NbSeBr₃ (space group P2/c), neutral V(Br) (site 3 of 3), supercell size: 40 atoms by r²SCAN+D3(BJ) -> net spin moment of the cell 1 μB, largest spin moment on one atom 0.805 μB
MgVI₄ (space group R3̄m), Li(Mg), site fraction 1/4 by rVV10 -> net spin moment of the cell 11.01 μB, largest spin moment on one atom 2.646 μB